Task: estimate the r2SCAN's bands fitted to HSE06's (with spin-orbit coupling) result for Ag3PSe4 [C2] (temperature: 600, bands: hse06, doping: 21).
Answer: band gap of the bands used, in HSE06 with spin-orbit coupling, negative for an overlap 1.67 eV